DFT results

With r2SCAN+rVV10, we obtain for BaUS3 (space group Pnma) (remark: the magnetic order is undecided) a maximum on-site magnetic moment of 1.88 μ_B and a saturation magnetization of 0.17 T. Calculations on cubic Fe3Rh (space group #225) with GGA-PBE yield a maximum on-site magnetic moment of 2.91 μ_B, a saturation magnetization of 2.12 T, an absolute spin polarisation at the Fermi level of 26 % and a lowest energy among non-FM spin configurations, referenced to FM of 103 meV per magnetic atom. Experimentally, Fe0.75Rh0.25 (alloy) has a saturation moment per atom of 2.39 μB (0 K). With r2SCAN+rVV10, we obtain for monoclinic Ca2LuI6 (space group #10) a maximum on-site magnetic moment of 0.38 μ_B, a saturation magnetization of 0.00 T and a lowest energy among non-FM spin configurations, referenced to FM of -15 meV per magnetic atom. Calculations on Na2NiF5 (space group Immm) with r2SCAN+U yield a maximum on-site magnetic moment of 0.89 μ_B, a saturation magnetization of 0.00 T and a lowest energy among non-FM spin configurations, referenced to FM of -91 meV per magnetic atom.